Simulation summary

r2SCAN meta-GGA run on CaO₂ [I4/mmm, #139] finished: energy spacing of the two uppermost valence bands = 0.00 eV
r2SCAN meta-GGA run on AuCu₂Pd [Fm-3m, #225] (remark: elastically unstable) finished: stiffness matrix element C11 = 148 GPa, stiffness matrix element C12 = 177 GPa, stiffness matrix element C44 = 93.7 GPa
r2SCAN meta-GGA run on MgCaSrBa [P4mm, #99] finished: average QTAIM atomic volume of Ba = 40.5 Å³, average QTAIM atomic volume of Sr = 29.6 Å³, average QTAIM atomic volume of Ca = 59.8 Å³, average QTAIM atomic volume of Mg = 53.3 Å³
r2SCAN+rVV10 run on CrPSe₃ [Pnma, #62] finished: magnetization = 0.32 T